bare AlAs(110) surface, reaction AsH3(g) → AsH2* + H* (dissociative adsorption; AsH2 goes to the Al atom and H to the As atom) at two bonded surface atoms (bare Al and bare As), 1.36 nm² simulation cell by r²SCAN+rVV10 → As-Al distance at the transition state (a bond that the reaction forms) 2.55 Å, H-As distance at the transition state (a bond that the reaction forms) 1.80 Å, As-H distance at the transition state (a bond that the reaction breaks) 2.09 Å, lower bound on the transition state's imaginary frequency 478 cm-1